Simulation summary

Compound	System	Theory	Remark	Result
amorphous indium gallium oxide with an atomic In:Ga ratio of 1:2	O atom (bonded to 2 In and 1 Ga; 3.91 Å from the defect) at interstitial H (charge -1; as a hydroxyl; nearest metals Ga at 2.5 Å, In at 2.6 Å, Ga at 2.7 Å, In at 2.7 Å and In at 3.5 Å)	r2SCAN	such values missed their lab check; a learned potential made the glass; metals trap two of the electrons, and in HSE06 such forms are almost never as stable as charge +1; includes a lasting rearrangement of the glass	¹⁷O C_Q 6.88 MHz; electric-field-gradient (EFG) asymmetry η 0.28
isolated Cl⁰–Rb⁰ atom pair	pair energy minus the sum of the isolated-atom energies, lowest state found	scalar-relativistic Hartree-Fock	not checked against measurements	two-body interaction energy at 1.8 Å separation 7.163 eV; two-body interaction energy at 2 Å separation 1.896 eV; two-body interaction energy at 2.2 Å separation -0.957 eV